DFT results

Rh(111)-supported Nb5 cluster (unreacted on the surface) was studied in r2SCAN+rVV10 (remark: this method missed its lab check; the program warned about an electronic state; the slab's magnetism may be an artefact), where its energy change on going from the flat-lying to the heaped or upright form equals 1.29 eV.

Within HSE06, the F_O-Hf_Y complex in cubic yttrium(III) oxide [Ia-3] (charge -2, spin 1, on the Y site with 6 O at a mean 2.28 Å, about C1 symmetry, nucleus: O with 4 Y at 2.21 to 2.32 Å, 2.23 Å from the atom with the most spin) is found to have a principal component of A(¹⁷O) with the smallest absolute value of -6.03 MHz, an intermediate-magnitude principal value of the ¹⁷O hyperfine tensor of -6.43 MHz, a principal component of A(¹⁷O) with the largest absolute value of -11.8 MHz and a core-polarization contribution to the ¹⁷O isotropic hyperfine coupling constant of 1.19 MHz.

Within HISS, a near-interface O vacancy with added NH, for a-HfO2 on a-In2O3 (1.0 Å deep in a-HfO2, measured from interface 1) (remark: one site in one model; a lower structure may be missing; the passivant doesn't stay bonded at the defect; the defect moves or rebonds away from this site; a nearby site is lower; a lower state of another sort isn't counted; includes a wider rearrangement of the stack; its depth differs with its charge; not checked against measurements) is found to have a passivation energy relative to N2 and H2 molecular reservoirs (negative = exothermic), E_F at midgap of amorphous In2O3 of -1.42 eV and a passivation reaction energy using NH3 as the source and giving off H2 (negative for exothermic), with E_F at mid-gap of amorphous In2O3 of -0.19 eV.

Within HSE06 on r2SCAN geometries, a Zn atom (bonded to 4 O; 2.85 Å from the defect) at interstitial H (charge -1; as a hydroxyl; nearest metals In at 2.5 Å, In at 2.5 Å, Zn at 2.9 Å, In at 2.9 Å and Zn at 3.0 Å) in amorphous In-Ga-Zn oxide (In:Ga:Zn = 2:1:3) (remark: such values missed their lab check; a learned potential made the glass; metals trap two of the electrons, and in HSE06 such forms are almost never as stable as charge +1; includes a lasting rearrangement of the glass) is found to have a ⁶⁷Zn quadrupole coupling constant (C_Q) of 41.1 MHz.

WO3(C2H4NO2)2²⁻ (aq) (distorted octahedral, singlet, ligand bound by 2 amine N and 1 carboxyl O; ligand, in any protonation state: glycinate) was studied in ωB97M-V/SMD//B3LYP-D4 with no outer waters, where its orbital energy of the HOMO equals -9.655 eV, its LUMO energy (may be a diffuse state) equals 0.990 eV, its continuum solvation free energy ΔG_solv equals -821.9 kJ mol⁻¹ and its dipole moment about the center of mass equals 5.70 D.

Within r2SCAN, a technetium atom occupying a gallium lattice site in ZB GaAs (total magnetization (μB): 1 for q = +1, 0 for q = 0) (remark: this method missed its lab check) is found to have a (+/0) defect level above the top of the valence band of 0.04 eV and a (+/0) defect level below the bottom of the conduction band of 0.92 eV.

Within r2SCAN on PBEsol geometries, randomly distributed Ru_Al substitutional defects in cubic aluminium [Fm-3m] (concentration of 12.0 per 100 host sites) is found to have an electronic density of states at the Fermi energy, N(E_F) of 0.35 states/(eV atom).

An ordered monolayer of the amine C6H7N (R-NH2 → RNH2*, R = phenyl) on clean Re(0001) (surface density 3.81 molecules per nm², 2 in each cell) was studied in rev-vdW-DF2 (remark: this kind of calculation missed its lab check; such tilts were far too large; not every molecule is bonded to the surface; a ring has leant over, and binds through its carbons), where its mean polar angle of the tail axes w.r.t. the surface normal equals 70 °.

The band of the symmetric Si-C stretch of CH3 bonded to Si (one mode per cell) at the reacting site after the step O-H* + SiMe3(NMe2) → O-SiMe3* + HNMe2 on amorphous HfO2 surface carrying 6.7 × 10¹⁴ OH/cm² (cell covering 1.2 square nanometres) was studied in rev-vdW-DF2 (remark: one small patch, and a learned potential made the glass; the product may have lower forms), where its mean internuclear distance r of the bonds taking part in the stretch equals 1.886 Å.

Within r2SCAN, a Zn atom (bonded to 5 O; to 4 O without the defect; 3.77 Å from the defect) at interstitial H (charge -1; as a hydroxyl; nearest metals Ga at 2.3 Å, Zn at 2.6 Å, In at 2.7 Å, Ga at 2.7 Å and Ga at 3.0 Å) in amorphous In-Ga-Zn oxide (In:Ga:Zn = 3:2:1) (remark: such values missed their lab check; a learned potential made the glass; it may ionize in a larger cell; metals trap two of the electrons, and in HSE06 such forms are almost never as stable as charge +1) is found to have a ⁶⁷Zn quadrupole coupling constant (C_Q) of -17.7 MHz and a quadrupole asymmetry parameter η of 0.53.

Within ωB97M-V/SMD//B3LYP-D4, the aqueous-phase peroxyacetic acid oxidation of the Ge-H bond in a Ge(GeH3)(SiH3)2-H cluster representing SiGe (microsolvated by 3 additional waters, 1 mol/L etchant, concerted oxidation) (remark: this method missed its lab check; probably too high, as this functional overestimates saddles with a long O-O bond) is found to have an electronic energy of the transition state relative to the separated reactants (Ge-O forms, H-O forms, Ge-H breaks and O-O breaks) of 75.4 kJ/mol.

An O atom (bonded to 1 In and 3 Ga at 1.89 to 2.21 Å) in amorphous 1:3:2 indium-gallium-zinc oxide (pristine, quenched model 6) was studied in HSE06 on r2SCAN geometries (remark: such values missed their lab check; a learned potential made the glass; the sign means little, as η is near 1), where its ¹⁷O quadrupole coupling constant (C_Q) equals 3.66 MHz.

The band of the O-H stretch of OH bonded to Si (one mode per cell) at the reacting site before the step Ta-O-H* + HfCl4 → Ta-O-HfCl3* + HCl (earlier: TaCl5 binds at O-H and loses Cl as HCl, then H2O replaces the grafted group's Cl with OH, releasing HCl (four times)) on α-cristobalite SiO2(101) surface with 4.9 single silanol groups per nm² (cell covering 1.6 square nanometres) was studied in r2SCAN+rVV10 (remark: such values missed their lab check in r2SCAN+rVV10), where its harmonic frequency ω equals 3775 cm-1, its anharmonicity-corrected wavenumber (Morse model) equals 3586 cm-1 and its harmonic frequency with H replaced by D equals 2749 cm-1.

Within r2SCAN+rVV10//rev-vdW-DF2, F loss from NbF5* to give NbF4* and F* on the Si-terminated (10-12) facet of NbSi2 already carrying 5.2 I adatoms per nm² (1.53 nm² of surface per periodic cell) (remark: the same calculation in rev-vdW-DF2 missed its lab check on clean surfaces' barriers; any barrier to entering the layer is left out; the saddle is mainly another motion than the bond's breaking) is found to have a saddle-point energy with respect to the gaseous reactant of -0.26 eV.

Within harmonic transition-state theory on optB88-vdW//rev-vdW-DF2, the reaction Cu(P(CH3)3)(acac)* → Cu(CH3C(O)CHC(CH2)O)(P(CH3)3)* + H* on Al-terminated θ-CuAl2(001) precovered with 5.5 C2H5 per nm² (1.83 nm² cell, acac: acetylacetonate) (remark: the same calculation in rev-vdW-DF2 missed its lab check on clean surfaces' barriers; the surface itself rearranges; an adsorbed state may be short-lived; it may split as it lands; the layer rearranges into a higher form than its reference, and a lower one may exist; may be too fast, as any rise to the separated fragments isn't counted) is found to have a log10(k_f/s⁻¹) at 200 °C of -6.7, a log10(k_f/s⁻¹) at 300 °C of -4.0 and a log10(k_f/s⁻¹) at 400 °C of -2.1.

the splitting of surface-bound SiH3Cl into surface-bound SiH3 and Cl on the Co/Si-terminated (100) face of CoSi already carrying 3.4 CO adsorbates per square nanometer (1.17 nm² of surface per periodic cell) was studied in rev-vdW-DF2 (remark: the barrier may be too high, as the path starts above the reactants' lowest state), where its breaking Si-Cl bond distance at the TS equals 2.63 Å, its abs(ν_imag) at the TS, rigid slab equals 78 cm-1, its q_Bader(ads) at the TS equals -0.30 e and its change in forward activation energy on including zero-point energy equals -0.02 eV.